When GeH₄ + PH₃ → GeH₃PH₂ + H₂ (gas-phase protonolysis) is calculated with r2SCAN-D4//ωB97X-D3(BJ) (remark: the same calculation in ωB97M-V missed its lab check on activation energies), the activation enthalpy at 298 K (from separated reactants, singlet path) is 225.1 kJ/mol.
When the gas-phase oxidative addition MoHCp(CO)2 + SiH2Cl2 → MoH(SiH2Cl)CpCl(CO)2 is calculated with PW6B95-D3(BJ)//ωB97X-D3(BJ) (remark: the same calculation in ωB97M-V missed its lab check on activation energies), the activation enthalpy at 298 K (from separated reactants, singlet path) is -56.0 kJ/mol.
We ran ωB97M-V//ωB97X-D3(BJ) on HfI₄ + PH₃ → Hf(PH₂)I₃ + HI (gas-phase protonolysis) (remark: this method missed its lab check on activation energies) and found that its activation enthalpy at 298 K (from separated reactants, singlet path) is 141.3 kJ/mol.
We ran r2SCAN-D4//ωB97X-D3(BJ) on gas-phase silyl group transfer between TaI₅ and Si₂Cl₆ producing Ta(SiCl₃)I₄ and SiCl₃I (remark: not checked against measurements) and found that its activation enthalpy at 298 K (from separated reactants, singlet path) is 191.3 kJ/mol.
When the gas-phase abstraction Co(Me-amd)2 + CH3 → Co(CH3NC(CH3)NCH2)(Me-amd) + CH4 (Me-amd: N,N'-dimethylacetamidinate) is calculated with ωB97M-V//ωB97X-D3(BJ) (remark: this method missed its lab check on activation energies), the activation enthalpy at 298 K (from separated reactants, triplet path) is 62.8 kJ/mol.
We ran PBE0-D3(BJ)//ωB97X-D3(BJ) on the gas-phase abstraction Ga(C2H5)3 + F → Ga(CH3CH)(C2H5)2 + HF (remark: the same calculation in ωB97M-V missed its lab check on activation energies; the saddle lies below the separated products) and found that its activation enthalpy at 298 K (from separated reactants, doublet path) is -191.2 kJ/mol.
When gas-phase silyl group transfer between MoOCl₃ and Si₂Cl₆ producing MoO(SiCl₃)Cl₂ and SiCl₄ is calculated with ωB97M-V//ωB97X-D3(BJ) (remark: not checked against measurements), the activation enthalpy at 298 K (from separated reactants, doublet path) is 164.9 kJ/mol.
We ran CCSD(T)//ωB97X-D3(BJ) on the abstraction reaction IrH(CO)₄ + Cl → Ir(CO)₄ + HCl in the gas phase (remark: the same calculation in ωB97M-V missed its lab check on activation energies; strong spin-orbit coupling is left out; its basis overbinds saddles with such heavy atoms, so the barrier is probably too low) and found that its activation enthalpy at 298 K (from separated reactants, doublet path) is -37.6 kJ/mol.
We ran PBE0-D3(BJ)//ωB97X-D3(BJ) on the Zn(CH₂)(CH₃) + NH₃ abstraction channel of the gas-phase Zn(CH₃)₂ + NH₂ reaction (remark: the same calculation in ωB97M-V missed its lab check on activation energies) and found that its activation enthalpy at 298 K (from separated reactants, doublet path) is 15.7 kJ/mol.
When the abstraction reaction H + Ir(Me-amd)(CO)₂ → H₂ + Ir(CH₃NC(CH₃)NCH₂)(CO)₂ (gas phase) (Me-amd: N,N'-dimethylacetamidinate) is calculated with r2SCAN-D4//ωB97X-D3(BJ) (remark: the same calculation in ωB97M-V missed its lab check on activation energies), the activation enthalpy at 298 K (from separated reactants, doublet path) is -18.8 kJ/mol.
We ran PW6B95-D3(BJ)//ωB97X-D3(BJ) on Rh(NH₂)F₅ + NH₃ → Rh(NH₂)₂F₄ + HF (gas-phase protonolysis) (remark: the same calculation in ωB97M-V missed its lab check on activation energies; spin-contaminated) and found that its activation enthalpy at 298 K (from separated reactants, quartet path) is -18.4 kJ/mol.
We ran CCSD(T)//ωB97X-D3(BJ) on gas-phase silyl group transfer between SnCl₂ and SiHCl₃ producing Sn(SiCl₃)Cl and HCl (remark: not checked against measurements; its basis overbinds saddles with such heavy atoms, so the barrier is probably too low) and found that its activation enthalpy at 298 K (from separated reactants, singlet path) is 139.1 kJ/mol.
We ran r2SCAN-D4//ωB97X-D3(BJ) on the gas-phase protolysis Pt(MeCp)(CH3)3 + PH3 → Pt(MeCp)(CH3)2(PH2) + CH4 (remark: the same calculation in ωB97M-V missed its lab check on activation energies) and found that its activation enthalpy at 298 K (from separated reactants, singlet path) is 130.4 kJ/mol.
When the gas-phase ligand exchange MoO2(acac)2 + Al(CH3)3 → MoO2(acac)(CH3) + Al(acac)(CH3)2 (acac: acetylacetonate) is calculated with ωB97M-V//ωB97X-D3(BJ) (remark: not checked against measurements), the activation enthalpy at 298 K (from separated reactants, singlet path) is -18.8 kJ/mol.
When the gas-phase oxygen transfer IrCl(CO)3 + N2O → IrOCl(CO)3 + N2 is calculated with PW6B95-D3(BJ)//ωB97X-D3(BJ) (remark: the same calculation in ωB97M-V missed its lab check on activation energies; part of the path wasn't followed, so the barrier may be higher; a far lower saddle may exist), the activation enthalpy at 298 K (from separated reactants, singlet path) is 199.9 kJ/mol.
When the gas-phase protolysis Hf(N(CH3)2)3Cp + HI → Hf(N(CH3)2)3I + CpH is calculated with PBE0-D3(BJ)//ωB97X-D3(BJ) (remark: the same calculation in ωB97M-V missed its lab check on activation energies; a far lower saddle may exist), the activation enthalpy at 298 K (from separated reactants, singlet path) is 99.1 kJ/mol.
We ran CCSD(T)//ωB97X-D3(BJ) on the WOF₃ + GeH₃F abstraction channel of the gas-phase WOF₄ + GeH₃ reaction (remark: the same calculation in ωB97M-V missed its lab check on activation energies; strong spin-orbit coupling is left out; its basis overbinds saddles with such heavy atoms, so the barrier is probably too low) and found that its activation enthalpy at 298 K (from separated reactants, doublet path) is 36.6 kJ/mol.
When gas-phase ligand exchange between Ta(C₂H₅)(CH₃)₃Cl and Zn(C₂H₅)₂ to form Ta(C₂H₅)₂(CH₃)₃ and Zn(C₂H₅)Cl is calculated with PW6B95-D3(BJ)//ωB97X-D3(BJ) (remark: not checked against measurements; the saddle lies below the separated products), the activation enthalpy at 298 K (from separated reactants, singlet path) is 2.7 kJ/mol.
When Ta(CH₃O)₅ + HI → Ta(CH₃O)₄I + CH₃OH (gas-phase protonolysis) is calculated with PW6B95-D3(BJ)//ωB97X-D3(BJ) (remark: the same calculation in ωB97M-V missed its lab check on activation energies; a lower saddle may exist), the activation enthalpy at 298 K (from separated reactants, singlet path) is -19.6 kJ/mol.
We ran PW6B95-D3(BJ)//ωB97X-D3(BJ) on the gas-phase ligand exchange AlH(CH3)2 + Si(CH3)3(N(CH3)2) → Al(N(CH3)2)(CH3)2 + SiH(CH3)3 (remark: not checked against measurements) and found that its activation enthalpy at 298 K (from separated reactants, singlet path) is -20.6 kJ/mol.
We ran ωB97M-V//ωB97X-D3(BJ) on YCl₃ + HCOOH → Y(HCOO)Cl₂ + HCl (gas-phase protonolysis) (remark: this method missed its lab check on activation energies; the saddle lies below the separated products) and found that its activation enthalpy at 298 K (from separated reactants, singlet path) is -77.1 kJ/mol.
We ran PBE0-D3(BJ)//ωB97X-D3(BJ) on the gas-phase abstraction Cu(iPr-amd) + NH2 → Cu(CH3CH(CH3)NC(CH3)NC(CH3)CH3) + NH3 (iPr-amd: N,N'-diisopropylacetamidinate) (remark: the same calculation in ωB97M-V missed its lab check on activation energies; the saddle lies below the separated products) and found that its activation enthalpy at 298 K (from separated reactants, doublet path) is -140.8 kJ/mol.
We ran CCSD(T)//ωB97X-D3(BJ) on MoO₂F₂(g) + (CH₃)₂NNH₂(g) → MoO₂(CH₃N(CH₃)NH)F(g) + HF(g) (remark: the same calculation in ωB97M-V missed its lab check on activation energies; the saddle lies below the separated products; its basis overbinds saddles with such heavy atoms, so the barrier is probably too low) and found that its activation enthalpy at 298 K (from separated reactants, singlet path) is -14.5 kJ/mol.
When the gas-phase reaction of platinum acetylacetonate, Pt(acac)2, with atomic chlorine to form Pt(CH₃C(O)CHC(CH₂)O)(acac) and HCl (acac: acetylacetonate) is calculated with ωB97M-V//ωB97X-D3(BJ) (remark: this method missed its lab check on activation energies), the activation enthalpy at 298 K (from separated reactants, doublet path) is -8.9 kJ/mol.
When gas-phase ligand exchange between SiH₂I₂ and Al(CH₃)₂Cl to form SiHClI₂ and AlH(CH₃)₂ is calculated with CCSD(T)//ωB97X-D3(BJ) (remark: not checked against measurements; the saddle lies below the separated products; its basis overbinds saddles with such heavy atoms, so the barrier is probably too low), the activation enthalpy at 298 K (from separated reactants, singlet path) is 78.0 kJ/mol.
When the gas-phase abstraction Rh(EtCp)(chd) + OH → Rh(cyclo[C(CH2CH2)CHCHCHCH])(chd) + H2O (chd: 1,3-cyclohexadiene) is calculated with ωB97M-V//ωB97X-D3(BJ) (remark: this method missed its lab check on activation energies), the activation enthalpy at 298 K (from separated reactants, doublet path) is -9.2 kJ/mol.
When the gas-phase reaction CH3CH2NH2 → C2H4 + NH3 is calculated with optB88-vdW//PBE0-D3(BJ) (remark: the same calculation in ωB97M-V missed its lab check on main-group barriers), the activation enthalpy at 298 K (one step) is 258.6 kJ/mol.
When the gas-phase ligand exchange AlH(CH₃)₂ + (CH₃)₂NNH₂ → AlH(CH₃N(CH₃)NH)(CH₃) + CH₄ is calculated with PBE0-D3(BJ)//ωB97X-D3(BJ) (remark: the same calculation in ωB97M-V missed its lab check on activation energies), the activation enthalpy at 298 K (from separated reactants, singlet path) is -2.0 kJ/mol.
When SiCl(OH)₃ + H₂O → Si(OH)₄ + HCl (gas-phase protonolysis) is calculated with PBE0-D3(BJ)//ωB97X-D3(BJ) (remark: the same calculation in ωB97M-V missed its lab check on activation energies; part of the path wasn't followed, so the barrier may be higher), the activation enthalpy at 298 K (from separated reactants, singlet path) is 46.9 kJ/mol.
When Sn(CH₃O)₃(CH₃) + CH₃OH → Sn(CH₃O)₄ + CH₄ (gas-phase protonolysis) is calculated with r2SCAN-D4//ωB97X-D3(BJ) (remark: the same calculation in ωB97M-V missed its lab check on activation energies), the activation enthalpy at 298 K (from separated reactants, singlet path) is 97.1 kJ/mol.
When the gas-phase ligand exchange InF3 + GeH4 → InHF2 + GeH3F is calculated with CCSD(T)//ωB97X-D3(BJ) (remark: not checked against measurements; its basis overbinds saddles with such heavy atoms, so the barrier is probably too low), the activation enthalpy at 298 K (from separated reactants, singlet path) is 14.0 kJ/mol.
When the gas-phase abstraction Rh(EtCp)(CO)2 + O → Rh(cyclo[C(CHCH3)CHCHCHCH])(CO)2 + OH is calculated with PBE0-D3(BJ)//ωB97X-D3(BJ) (remark: the same calculation in ωB97M-V missed its lab check on activation energies), the activation enthalpy at 298 K (from separated reactants, triplet path) is -51.3 kJ/mol.